DFT results

an O vacancy with added NH near the interface of amorphous Al2O3 on amorphous SiO2, 1.2 Å into the amorphous Al2O3 from interface 1 by TASK (remark: one site in one model; one charge is only metastable; the passivant doesn't stay bonded at the defect; an unsure charge correction; the same calculation in HSE06 missed its lab check) => transition level above valence band of amorphous Al2O3 (+4/+3) -1.06 eV
N_O defect near the interface between amorphous Al2O3 and the amorphous InGaZnO4 beneath it, 5.2 Å into the amorphous Al2O3 from interface 2, at a site bonded to 3 Al by HSE06 (remark: one site in one model; a metastable level; includes a wider rearrangement of the stack; not converged with the cell's size; this method missed its lab check) => transition level above valence band of amorphous Al2O3 (+1/0) 1.91 eV, transition level below conduction band of amorphous Al2O3 (+1/0) 3.53 eV